DFT results

Calculations on CuGePS (space group Pca21) with DD-r²SCANH with spin-orbit coupling yield a theoretical band gap of 1.1 eV.

Calculations on Al7Cu2Ca3 (space group R-3m) with DFT (r2SCAN) yield a density of 3.17 g/cm³, an energy above competing phases of 3 meV/atom, a cohesive energy of 3.62 eV/atom and a states at Fermi level of 0.36 per eV per atom.

Calculations on GaVMn2 (space group Fm-3m) with DFT (r2SCAN) yield a bulk modulus of 103 GPa.

With DFT-PBEsol, we obtain for Ti10O13 (space group C2/m) a bulk modulus of 229 GPa.

Calculations on a (010) slab of SbAsSe3 (space group P21/c) with DFT (r2SCAN) yield a surface energy of 0.1 J/m².

With r²SCAN+U, we obtain for a (02-27) slab of 12R-FeLiRb2F6 (space group R-3m) (remark: may be polar) a surface energy of 0.4 J/m².

Calculations on RhDyGe (space group Pnma) with DFT (r2SCAN) (remark: 4f levels left out) yield a theoretical band gap of 0.0 eV.

With a hydrogen-like model (on r²SCAN's band mass), we obtain for Ag(i) in In4GeSe4 (space group Pa-3) (remark: a hydrogen-like estimate) a defect's donor level, below the conduction-band bottom of 0.01 eV and a defect's deepest level, from the nearer band edge of 0.01 eV.

With DFT (r2SCAN), we obtain for HgAg2SiSeS3 (space group Cm) a formation energy of -0.4 eV per atom.

With hybrid DFT (HSE06), we obtain for AlInO3 (space group P63/mmc) a theoretical band gap of 4.1 eV.

With DD-r²SCANH with spin-orbit coupling, we obtain for ZnAlAsSe (space group Pmn21) a theoretical band gap of 2.8 eV.

With r²SCAN with independent particles and HSE06's gap, at long wavelengths, we obtain for wurtzite-stannite CdCu2GeS4 (gap: HSE06, wavelength: 589, thickness: 500) a long-wave refractive index by independent particles of 2.59 and a long-wave birefringence by independent particles of 0.079.

With DFT (r2SCAN), we obtain for a (100) slab of Pt5BaSi2 (space group Immm) a surface energy of 1.1 J/m².

Calculations on MoCa6O8 (space group Fm-3m) with DFT (r2SCAN) (remark: the magnetic order is undecided) yield a net magnetic moment of 0.0 μB per atom.

Calculations on Sc4ZrN4 (space group R-3m) with hybrid DFT (HSE06) yield a theoretical band gap of 0.0 eV.

Calculations on C(i) in Al2CaO4 (space group P21/c) with DFT (r2SCAN) yield a change of the cell's net moment with one C atom added of 0.00 μB.